Computed values

SrYZn2Ga2 in C2/m, Ta substituting for Sr, 1 in 4 by BEEF-vdW → N(E) within ~0.4 eV of EF 0.377 states/eV per atom
NiAs-type SnCu, substitutional Si on the Sn site (SiSn), 1 in every 16 substituted by DFT-r2SCAN → substitution energy E_sub 0.59 eV